1. cubic TiN (Fm-3m, No. 225), substitutional Cu on the Ti site at the coherent (111) twin boundary with the mirror plane on the cation layer: DFT-r2SCAN Q_Bader(Cu), site nearest the fault plane 0.68 e, distance between copper and its closest atom, for Cu on the site nearest the fault plane 2.234 Å, Q_Bader(Cu), far from the fault 0.77 e, shortest interatomic distance to Cu at a site far from the fault 2.105 Å, ΔV_rel at a site remote from the fault plane 0.4 Å³
2. amorphous mixed oxide of indium, gallium and zinc in the atomic proportions 4:2:3, O atom (of a hydroxyl; neighbours Zn at 2.09 Å (which has 5 O), In at 2.18 Å (6 O), In at 2.34 Å (6 O); H at 0.994 Å; 0.99 Å from the defect) at interstitial H (charge +1; as a hydroxyl; nearest metals Zn at 2.3 Å, In at 2.6 Å, In at 2.6 Å, Zn at 2.6 Å and In at 3.0 Å), 1 eV broadening, energy scale calibrated to ZnO's measured peak: LAK with a full core hole on r²SCAN geometries (remark: not checked against measurements; a learned potential made the glass; the structure isn't a minimum in HSE06; includes a lasting rearrangement of the glass) oxygen K-edge photoabsorption cross section at peak 1 of 2 1.01 Mb, O K-edge absorption cross section at the 2nd of 2 peaks 1.14 Mb
3. orthorhombic TaRuSi (Ima2, No. 46), r2SCAN structure, axes c < a < b: LAK (ρ₀λ)_a, constant mean free path 12.9 ×10⁻¹⁶ Ω m², resistivity–mean free path product for transport along b, constant-λ approximation 50.7 ×10⁻¹⁶ Ω m², product of bulk resistivity and electron mean free path for current along c, with constant mean free path 61.5 ×10⁻¹⁶ Ω m², resistivity × mean free path (constant MFP, based on direction-averaged conductivity) 26.4 ×10⁻¹⁶ Ω m²
4. substitutional As on the Si site 2.3 Å below the Mo/Si-terminated (110) surface of tetragonal MoSi2: RPBE on rescaled rev-vdW-DF2 geometries (remark: the same calculation in rev-vdW-DF2 missed its lab check on pure metals) substitution energy E_sub with AsH3 gas minus 3/2 H2 as the As reservoir and solid Si as the Si reservoir 0.48 eV, segregation energy ΔE_seg referenced to a like site 4.5 Å beneath the surface (negative values favour this site) -0.03 eV
5. clean m-HfO2(-111), etch step HBr(g) → Br (on 1 Hf) + H (on 1 O) (HBr splitting its H-Br bond, starting over Hf and O), 1.31 nm² cell: ωB97M-V//r²SCAN+rVV10 (remark: not checked against measurements) reaction energy relative to the separated reactants -2.30 eV
6. orthorhombic HfZrO4 (Cmmm, No. 65), titanium at an interstitial site: G₀W₀@r²SCAN + r²SCAN relaxation energies (remark: a lower state may be missing; less sure for a partly filled d or f shell; a charge may not be stable; the host's gap may be too narrow; not converged with the cell's size; not checked against measurements) donor level (1+/0) above Ev 4.92 eV, acceptor level (0/1−) above Ev 4.93 eV
7. the gas-phase dissociative electron attachment e⁻ + TaEtCl3 → TaEtCl2 + Cl⁻: r²SCAN-D4//ωB97X-D3(BJ) (remark: not checked against measurements; a ground state's spin is unsure) thermochemical threshold at 0 K 1.17 eV
8. MoCl4(g) + 4 SiH(CH3)3(g) → Mo(s) + 4 SiCl(CH3)3(g) + 2 H2(g): RPBE//rev-vdW-DF2 (remark: this method missed its lab check, putting depositions too far uphill) reaction energy (electronic) -2.88 eV, reaction free energy ΔG(T = 200 °C, pi = 1 bar for each gas) -3.18 eV, reaction free energy ΔG(T = 300 °C, pi = 1 bar for each gas) -3.23 eV, reaction free energy ΔG(T = 400 °C, pi = 1 bar for each gas) -3.29 eV